DFT results

zinc blende AlN with Ca on 16.7% of the cation sites and Zr on 16.7% of the cation sites, stress-free, one quasi-random Al32Ca8Zr8N48 cell by DFT-r2SCAN (remark: not checked against measurements) => energy relative to the wurtzite-type (B4) structure 74.7 meV per formula unit
rs-ZnO with 8.33 cation% Ca, no applied stress, one SQS realization with cell contents Zn₄₄Ca₄O₄₈ by r2SCAN+rVV10 (remark: this method missed its lab check) => energy relative to the wurtzite-type (B4) structure 110.5 meV per formula unit